{"formula": "AuCu2Zn", "sg": "Pmmm", "case": "Ga substituting for Cu, 1 in 16", "xc": "PBEsol", "substitutional energy [eV]": -0.06}
{"formula": "MnMoV2", "sg": "Fm-3m", "case": "(110) surface plane, film thickness 8.3 Å", "xc": "optB86b-vdW", "vacuum work function [eV]": 4.84}
{"formula": "NbZr5C6", "sg": "C2/m", "case": "(010) surface plane, film thickness 14.7 Å", "xc": "r²SCAN", "γ_surf [J/m²]": 3.33}
{"formula": "Mg2TaN3", "sg": "C2/m", "xc": "optPBE-vdW", "volume [Å3/atom]": 10.6}
{"formula": "ordered CdS0.6Se0.4", "sg": "Immm", "case": "(100) surface plane, film thickness 3.9 Å", "xc": "LDA", "E_vac − E_CBM [eV]": 4.25}
{"formula": "Ga2IrSc", "sg": "P21/m", "xc": "r²SCAN", "N(E) within ~0.2 eV of EF [states/eV per atom]": 0.540}
{"formula": "AuAsTe4", "sg": "C2/m", "xc": "r²SCAN", "volume [Å3/atom]": 27.0}
{"formula": "NbVO4", "sg": "P-6m2", "case": "neutral Vac_O (4-fold site), 24-atom host supercell", "xc": "r²SCAN+D3(BJ)", "N(E) within ~0.4 eV of EF [states/eV per atom]": 0.471, "near-EF spin polarization [%]": 19.78, "total magnetization of the cell [Bohr magnetons]": 3.626, "highest spin magnetic moment among all atomic sites [Bohr magnetons]": 1.263}
{"formula": "damiaoite (In2Pt)", "case": "Mo_Pt, substituted fraction x = 1/8", "xc": "PET-OMAD-S (machine-learned potential)", "substitutional energy [eV]": 3.74}
{"formula": "AlScGe", "sg": "Cmcm", "case": "(010) surface plane, film thickness 4.9 Å", "xc": "HSE06", "calculated bandgap [eV]": 0.00}
{"formula": "Sn6Au3NiPd2", "sg": "C2/m", "case": "(110) surface plane, film thickness 8.1 Å", "xc": "WC", "N(E) within ~0.2 eV of EF [states/eV per atom]": 0.538}
{"formula": "Cu4Pb3CaAs4F4", "sg": "I4mm", "xc": "PET-MAD-S 1.6 (machine-learned potential)", "volume [Å3/atom]": 17.8}
{"formula": "SnVHf2Se8", "sg": "P2/m", "xc": "HSE06+D3(BJ)", "remark": "not the ground state", "total magnetic moment per atom [μB per atom]": 0.08}
{"formula": "InAu5Mn", "sg": "P4/mmm", "case": "Ga_In, substituted fraction x = 1/4", "xc": "r²SCAN", "cell length a [angstrom]": 4.043, "cell length c [angstrom]": 8.062, "mean distance between the dopant and its 8 nearest neighbours [angstrom]": 2.756, "volume change per atom [%]": -1.340}
{"formula": "Rh4Co4Hg4AlGa3", "sg": "P-43m", "xc": "MACE-MPA-0 (machine-learned potential)", "formation energy per atom [eV/atom]": -0.01}
{"formula": "Pd2BaGe", "sg": "P63/mmc", "xc": "PBEsol", "K0 [GPa]": 68}
{"formula": "Ru3Nb2Ti", "sg": "P-3m1", "case": "(11-20) surface plane, film thickness 8.8 Å", "xc": "SevenNet-l3i5 (machine-learned potential)", "γ_surf [J/m²]": 1.57}
{"formula": "PtNi", "sg": "P3m1", "case": "(11-20) surface plane, film thickness 4.0 Å", "xc": "LDA", "vacuum work function [eV]": 5.13}
{"formula": "In2IrO6", "sg": "P42/mnm", "case": "(001) surface plane, film thickness 14.7 Å", "xc": "PBEsol", "remark": "doubtful", "γ_surf [J/m²]": 1.62}
{"formula": "Al5P2Sb3", "sg": "R3m", "case": "(11-20) surface, 4.2 Å film", "xc": "HSE06", "calculated min. direct gap [eV]": 2.476}
{"formula": "ordered InP0.5Sb0.5", "sg": "P-1", "case": "Ge_P (6-fold site), substituted fraction x = 1/9", "xc": "OFR2", "N(E) within ~0.4 eV of EF [states/eV per atom]": 0.320}
{"formula": "US2O9", "sg": "P-1", "xc": "r²SCAN", "formation energy per atom [eV/atom]": -2.02}
{"formula": "CuCaSi2", "sg": "Cmcm", "xc": "PET-OMat-S (machine-learned potential)", "volume [Å3/atom]": 18.5}
{"formula": "ordered Ba0.5Sr0.5ZnSi0.5Sn0.5", "sg": "P3m1", "xc": "r²SCAN+SOC", "N(E) within ~0.2 eV of EF [states/eV per atom]": 0.232}